Computed values

| Compound | Space group | Case | Functional | Result |
|---|---|---|---|---|
| Sn5GeSi4C2 | Cm | - | DFT-r2SCAN | maximum phonon frequency at Γ (simulation cell) 788.8 cm^-1; Ge₃Si₂C–Sn₃Si₂C mixing energy (Imm2 endmembers as reference) 50.68 meV/atom |
| rock-salt HgSe | - | - | PET-OMat-S (machine-learned potential) | maximum phonon frequency at Γ (simulation cell) 136.4 cm^-1 |
| Cd₄PbTeSe₄ | Cm, no. 8 | - | DFT-r2SCAN | maximum phonon frequency at Γ (simulation cell) 187.6 cm^-1; PbCd₄Te₅–PbCd₄Se₅ mixing energy (Imm2 endmembers as reference) 1.89 meV/atom |
| InScO₃ | Pnma, no. 62 | - | DFT-HSE06 | maximum phonon frequency at Γ (simulation cell) 674.9 cm^-1 |
| CuCl₃ | C2/m, no. 12 | ε_[001] = -2.4%, uniaxial | MACE-MPA-0+D3(BJ) (machine-learned potential) | maximum phonon frequency at Γ (simulation cell) 266.6 cm^-1; strain energy 0.441 meV/atom; uniaxial tensile stress (negative in compression) -0.288 GPa |
| Te₃SeO₈ | Ama2, no. 40 | - | MACE-MPA-0+D3(BJ) (machine-learned potential) | maximum phonon frequency at Γ (simulation cell) 799.3 cm^-1 |
| KBrF₂ | C2/m, no. 12 | - | PET-MAD-S 1.6 (machine-learned potential) | maximum phonon frequency at Γ (simulation cell) 476.2 cm^-1 |
| RhAlF₆ | R3̄, no. 148 | - | r²SCAN+D3(BJ)-ATM | maximum phonon frequency at Γ (simulation cell) 659.6 cm^-1; RhF₃–AlF₃ mixing energy (R3̄c endmembers as reference) 39.22 meV/atom |
| CdTi₂ | C2/m, no. 12 | - | DFT-r2SCAN | maximum phonon frequency at Γ (simulation cell) 298.8 cm^-1 |
| SnCdLi₂Te₃Se | Cm, no. 8 | - | DFT-HSE06 | maximum phonon frequency at Γ (simulation cell) 341.3 cm^-1; Li₂CdSnTe₄–Li₂CdSnSe₄ mixing energy (I4̄2m endmembers as reference) 4.654 meV/atom |
| Bi₂GaInS₂ | Cm, no. 8 | - | r²SCAN+D3(BJ) | maximum phonon frequency at Γ (simulation cell) 293.8 cm^-1; InBiS–GaBiS mixing energy (C2/m endmembers as reference) 4.252 meV/atom |
| defect stannite ZnGa2Se4 | I-42m | - | r²SCAN+D3(BJ)-ATM | maximum phonon frequency at Γ (simulation cell) 274.4 cm^-1 |
| Hf2S | P-3m1 | - | PET-OMat-S (machine-learned potential) | maximum phonon frequency at Γ (simulation cell) 355.8 cm^-1 |
| Al2Te5 | I4/m | - | DFT-r2SCAN | maximum phonon frequency at Γ (simulation cell) 347.9 cm^-1 |
| AgHfNbO5 | C2/c | - | DFT-PBEsol | maximum phonon frequency at Γ (simulation cell) 893.4 cm^-1 |
| InY₅N₆ | P2/m, no. 10 | - | DFT-HSE06 | maximum phonon frequency at Γ (simulation cell) 592.3 cm^-1 |